Calculated properties

At the DFT-r2SCAN level, a neutral vacancy on the indium sublattice (VIn) in orthorhombic InAgSeS (space group I2_12_12_1, #24) (at the In-rich extreme) shows a defect formation energy of 4.04 eV. At the r²SCAN+rVV10 level, the orthorhombic HfCuKS3 (010) surface (space group Cmcm, #63) shows an ionization energy of 2.02 eV. At the DFT-HSE06 level, orthorhombic GaSbO4 (space group Cmmm, #65) shows a calculated VBM–CBM gap of 3.16 eV. At the r²SCANh level, Mg2Ge2As3P (space group C2) shows a formation energy per atom of -0.38 eV per atom.